DFT results

Crystal & System & Theory & Remark & Cl 2p core-level binding energy shift relative to substitutional Cl on the S site in charge state +1 [eV] & Cl 2p initial-state CLS vs. Cl_S (q = +1) [eV] & Final-state component of the Cl 2p CLS (vs. Cl_S with q = +1) [eV] \\
\hline
2H-MoS$_{2}$ & Nb-for-Mo substitution complexed with a Cl-for-S substitution, 2H polytype, at the measured lattice, charge 0, atom: Cl with 2 Mo at 2.47 Å, 1 Nb at 2.50 Å and 5 S at 3.17 to 3.19 Å, part of the defect & r2SCAN ΔSCF & such values missed their lab check, which had only other elements & -0.50 & -0.58 & 0.08 \\